Task: estimate the PBEsol+U+D3(BJ) result for YSc2ZnN (P4/mmm).
Answer: V/N 17.4 Å3/atom